First-principles data

Crystal; Symmetry; System; Method; Remark; Result
CaMg4Pd2; P42/mnm; -; MACE-MPA-0 (machine-learned potential); -; formation energy from the elements -0.48 eV per atom
Co2FeGa3Zr3; P-62m, No. 189; -; MACE-MPA-0 (machine-learned potential); -; "elastic stiffness coefficient c44 77.22 GPa; highest zone-center phonon frequency of the computed cell 209.5 cm⁻¹; alloy formation enthalpy from the P-62m parent compounds ZrCoGa and ZrFeGa -3.276 meV atom⁻¹; isotropic Poisson ratio (VRH) 0.329; v_L (polycrystal) 5.170 km s⁻¹; polycrystalline shear wave velocity 2.610 km s⁻¹"
AsMg4P2Rb; P4/mmm, No. 123; neutral Mg-site vacancy, 32-atom cell, from the pure elements; PBEsol; doubtful; defect formation enthalpy ΔH_f 3.13 eV
Ge3Si4Sn; Amm2, No. 38; neutral Si on the Sn site, 32-atom cell, from the pure elements; r²SCAN+SOC; doubtful: it includes the strain energy of another functional's geometry; defect formation enthalpy ΔH_f -0.59 eV
Ge6Mn6Y (10-11) surface; P6/mmm, No. 191; 11.6 Å film; PBEsol; -; electron work function 4.58 eV
Au2CuIn2Sn; P-4m2; Cd substituting for In (4-fold site), 1 in 8; r2SCAN; -; substitution energy 0.29 eV
Hf3N8Si3; C2, No. 5; neutral Si-site vacancy (site 2 of 2), 28-atom cell; r2SCAN; doubtful: the cell, or its vacuum, may be too small for this result; "total magnetic moment per cell 2 μ_B; largest single-site spin moment (m_max) 0.339 μ_B"
2H-AlCuO2; -; substitutional Fe on the Cu site, 1 in 8; HLE17; -; calculated occupied-unoccupied gap 0.000 eV
Br6CrMgRb; -; (11-20) slab, about 10 Å thick; HSE06; -; electron affinity 5.02 eV
La2NiY (100) surface; Pnma, No. 62; 10.4 Å film; HISS; -; electron work function 2.87 eV
Zr3Al2; P42/mnm; (100) surface, 15.2 Å film; r2SCAN; -; surface energy 2.00 J m-2
MoPd12Sn3; P4/mmm, No. 123; neutral Sn-site vacancy (site 2 of 2), 32-atom cell; r2SCAN; -; "D(E) averaged from about 0.4 eV below to about 0.4 eV above E_F 0.499 states/eV per atom; spin polarization P close to the Fermi level 15.78 %; largest single-site spin moment (m_max) 0.827 μ_B"
C2Ga2MnV3; P3m1, No. 156; neutral C-site vacancy (next to 6 V), 32-atom cell; PBEsol; -; "D(E) averaged from about 0.4 eV below to about 0.4 eV above E_F 0.761 states/eV per atom; spin polarization P close to the Fermi level 10.90 %; largest single-site spin moment (m_max) 1.363 μ_B"
LaPdCuZn; R3m; In substituting for Zn, 1 in 8; r²SCAN+SOC; doubtful: it includes the strain energy of another functional's geometry; substitution energy -0.04 eV
AlCrMnTi; F-43m, No. 216; -; rMS-RPBEl; doubtful: it includes the strain energy of another functional's geometry; formation energy from the elements -0.20 eV per atom
Ag2AlY3 (10-10) surface; P-3m1, No. 164; 8.7 Å film; PBEsol; -; surface energy 1.22 J m-2